Computed values

When Sc2Pt (space group Pnma) (r2SCAN structure, axes b < a < c) is calculated with r2SCAN meta-GGA, the resistivity–mean free path product for transport along a, constant-λ approximation is 34.8 ×10⁻¹⁶ Ω m², the (ρ₀λ)_b, constant mean free path is 16.4 ×10⁻¹⁶ Ω m², the ρ₀λ product along c (constant mean free path approximation) is 19.5 ×10⁻¹⁶ Ω m² and the ratio λ/⟨σ⟩ of mean free path to direction-averaged conductivity (constant λ) is 21.3 ×10⁻¹⁶ Ω m².
We ran HSE06 hybrid DFT on LuRh₃B₂ (space group P6/mmm) (remark: not checked against measurements) and found that its resistivity–mean free path product for transport along a, constant-λ approximation is 31.1 ×10⁻¹⁶ Ω m², its ρ₀λ product along c (constant mean free path approximation) is 5.69 ×10⁻¹⁶ Ω m² and its orientation-averaged ρ₀λ figure of merit in the constant-mean-free-path approximation is 12.5 ×10⁻¹⁶ Ω m².
We ran HSE06 hybrid DFT on RhZn (space group Pm3̄m) (at the r2SCAN equilibrium geometry) and found that its ρ₀λ product (constant mean free path approximation) is 7.33 ×10⁻¹⁶ Ω m².
When LuAg₄ (space group I4/m) (at the r2SCAN equilibrium geometry) is calculated with r2SCAN+SOC, the resistivity–mean free path product for transport along a, constant-λ approximation is 16.5 ×10⁻¹⁶ Ω m², the ρ₀λ product along c (constant mean free path approximation) is 14.4 ×10⁻¹⁶ Ω m² and the ratio λ/⟨σ⟩ of mean free path to direction-averaged conductivity (constant λ) is 15.7 ×10⁻¹⁶ Ω m².
When Pd5Pb3 (space group C2/c) (r2SCAN structure, axes c < b < a) is calculated with HSE06 hybrid DFT, the ratio λ/⟨σ⟩ of mean free path to direction-averaged conductivity (constant λ) is 17.8 ×10⁻¹⁶ Ω m².
When Ni₂Zn₃Si (space group Fd3̄m) (at the r2SCAN equilibrium geometry) is calculated with HSE06 hybrid DFT, the ρ₀λ product (constant mean free path approximation) is 13.0 ×10⁻¹⁶ Ω m².
We ran r2SCAN meta-GGA on Pd₃B (space group Pnma) (structure optimized with r2SCAN, axes chosen so that b > a > c) and found that its resistivity–mean free path product for transport along a, constant-λ approximation is 18.7 ×10⁻¹⁶ Ω m², its (ρ₀λ)_b, constant mean free path is 11.4 ×10⁻¹⁶ Ω m², its ρ₀λ product along c (constant mean free path approximation) is 11.3 ×10⁻¹⁶ Ω m² and its ratio λ/⟨σ⟩ of mean free path to direction-averaged conductivity (constant λ) is 13.1 ×10⁻¹⁶ Ω m².
We ran LAK on C49-titanium disilicide (geometry optimized at the r²SCAN level, axis convention a < c < b) and found that its resistivity–mean free path product for transport along a, constant-λ approximation is 18.8 ×10⁻¹⁶ Ω m², its (ρ₀λ)_b, constant mean free path is 43.3 ×10⁻¹⁶ Ω m², its ρ₀λ product along c (constant mean free path approximation) is 17.7 ×10⁻¹⁶ Ω m² and its ratio λ/⟨σ⟩ of mean free path to direction-averaged conductivity (constant λ) is 22.6 ×10⁻¹⁶ Ω m².
We ran r2SCAN meta-GGA on D022 VNi₃ (space group I4/mmm) (remark: not checked against measurements) and found that its resistivity–mean free path product for transport along a, constant-λ approximation is 12.4 ×10⁻¹⁶ Ω m², its ρ₀λ product along c (constant mean free path approximation) is 11.4 ×10⁻¹⁶ Ω m² and its orientation-averaged ρ₀λ figure of merit in the constant-mean-free-path approximation is 12.0 ×10⁻¹⁶ Ω m².
When dinickel germanide (space group P6₃/mmc) (at the r2SCAN equilibrium geometry) is calculated with HSE06 hybrid DFT (remark: the lattice has imaginary phonons at 295 K in one or more functionals), the resistivity–mean free path product for transport along a, constant-λ approximation is 7.90 ×10⁻¹⁶ Ω m², the ρ₀λ product along c (constant mean free path approximation) is 9.70 ×10⁻¹⁶ Ω m² and the ratio λ/⟨σ⟩ of mean free path to direction-averaged conductivity (constant λ) is 8.42 ×10⁻¹⁶ Ω m².
We ran r2SCAN+SOC on Zr₂Ni₂In (space group P4/mbm) (at the r2SCAN equilibrium geometry) and found that its resistivity–mean free path product for transport along a, constant-λ approximation is 30.1 ×10⁻¹⁶ Ω m², its ρ₀λ product along c (constant mean free path approximation) is 7.97 ×10⁻¹⁶ Ω m² and its ratio λ/⟨σ⟩ of mean free path to direction-averaged conductivity (constant λ) is 15.6 ×10⁻¹⁶ Ω m².
We ran LAK on Cu3SbSe4 (space group I-42m) (r2SCAN structure) and found that its resistivity–mean free path product for transport along a, constant-λ approximation is 63.7 ×10⁻¹⁶ Ω m², its ρ₀λ product along c (constant mean free path approximation) is 91.7 ×10⁻¹⁶ Ω m² and its ratio λ/⟨σ⟩ of mean free path to direction-averaged conductivity (constant λ) is 70.9 ×10⁻¹⁶ Ω m².